[r2SCAN meta-GGA] Σ5 (740)/(810)[001] asymmetric tilt grain boundary in diamond-cubic Si: shortest Si–Si interatomic distance = 2.31 Å